Computed values

rhombohedral ordered Mg0.2Hg0.8O in R3m / MACE-MPA-0 (machine-learned potential) / mean atomic volume 17.2 Å³/atom